Computed values

r2SCAN+rVV10 predicts that H2 adsorbed on amorphous TiO2 at 4.1 OH·nm⁻² bearing the O-MoO2(acac)* species left when MoO2(acac)2 reacts with O-H* and gives off Hacac (1.46 nm² cell) (remark: one patch of a glass that a learned potential made; the precursor's own reaction is doubtful) has a shortest distance from the molecule's H to the surface's Ti of 2.63 Å and an adsorbate net charge from Bader analysis of 0.01 e.
r2SCAN+rVV10 gives H2 adsorbed on a full inhibitor layer of trimethoxy(phenyl)silane (bound by SiPh(OMe)3 → SiC8H11O2* + CH3O*; 1.1 per nm²) on clean TiN(100) (1.78 nm² cell) a shortest distance from the molecule's H to the surface's Ti of 2.18 Å and an adsorbate net charge from Bader analysis of -0.02 e.